crystal & symmetry & system & theory & remark & result \\
\hline
ZnCd2S2Te & Cm, No. 8 & - & hybrid DFT (HSE06) & - & cell volume per atom 26.3 Å3/atom \\
HgZnTe2 & R3m, No. 160 & - & PET-OMAD-S (machine-learned potential) & - & cell volume per atom 31.2 Å3/atom \\
RuPd5 & P-62m, No. 189 & - & MACE-MPA-0 (machine-learned potential) & - & lowest optical phonon frequency at Γ (imaginary shown as negative) 75.14 1/cm \\
SiGe7 & P-4m2 & at 8 GPa & DFT (LDA) & without LO-TO splitting & maximum zone-center phonon frequency (no LO-TO splitting) 431 1/cm \\